{"compound": "C12H14ClNO2S", "space_group": "P-1", "method": "HSE06", "calculated Eg^dir [eV]": 4.11, "calculated band gap including spin-orbit coupling [eV]": 4.02}
{"compound": "Sr11Ir4O24", "space_group": "I4_1/a", "method": "r²SCAN", "5d-projected electron count per Ir site in the occupied bands": 5.9, "centroid of the occupied Ir 5d PDOS (EF = 0) [eV]": -5.39, "2p-projected electron count per O site in the occupied bands": 5.0, "centroid of the occupied O 2p PDOS (EF = 0) [eV]": -2.54}
{"compound": "Mn6O7F5", "space_group": "P1", "method": "r2SCAN+U shifted to the HSE06 gap", "calculated absorption onset energy minus bandgap [eV]": 0.41, "direct absorption onset at α = 10 μm⁻¹ [eV]": 1.46, "linear absorption coefficient (direct transitions, 589 nm) [per μm]": 20, "ideal solar cell efficiency η (thickness L = 0.5 μm, direct absorption) [%]": 21.0}
{"compound": "Y2Pd4Ga3Sn", "space_group": "P-4m2", "method": "r²SCAN", "shortest Pd–Ga distance [Å]": 2.44, "shortest Pd–Sn distance [Å]": 2.66, "shortest Y–Pd distance [Å]": 3.14}